DFT results

Within HSE06 hybrid DFT, Rb2YScS4 [R-3m] is found to have a computed energy band gap of 3.03 eV.